First-principles data

(3-dimethylaminopropyl)dimethylindium adsorbed on α-cristobalite SiO2(101) with 4.9 single silanols per nm², adsorbed as the whole molecule, 0.61 per square nanometre / RPBE-D3//r2SCAN+rVV10 (remark: the same calculation in r2SCAN+rVV10 missed its lab check) / binding energy to the surface (negative if bound) -0.73 eV
InGaZnO4 in a low-density amorphous state at 5.53 g/cm³, O atom (bonded to 2 In and 1 Zn; 3.99 Å from the defect) at interstitial H (charge +1; as a hydroxyl; nearest metals In at 2.6 Å, In at 2.6 Å, Zn at 2.8 Å, Ga at 3.0 Å and Ga at 3.0 Å) / LAK on r2SCAN geometries (remark: such values missed their lab check; a learned potential made the glass) / ¹⁷O quadrupolar coupling constant C_Q 3.59 MHz